Calculated properties

HfCa<sub>4</sub>P<sub>2</sub>Se<sub>3</sub> (space group R-3m) was studied in evGW0, where its computed band gap equals 1.01 eV.

GaIn<sub>7</sub>O<sub>12</sub> (space group R-3) was studied in hybrid DFT (HSE06), where its computed band gap equals 2.80 eV.